Calculated properties

ordered Ga0.75Al0.25P [P-43m, no. 215], Pt_{Ga} defect, alloy with an ordered atomic arrangement
functional: r2SCAN
minimum Pt–P interatomic distance in charge state +2: 2.32 Å
Pt off-site displacement, q = +2: 0.07 Å
minimum Pt–P interatomic distance in charge state -2: 2.33 Å
Pt off-site displacement, q = -2: 0.01 Å
minimum Pt–P interatomic distance in charge state -3: 2.32 Å
Pt off-site displacement, q = -3: 0.02 Å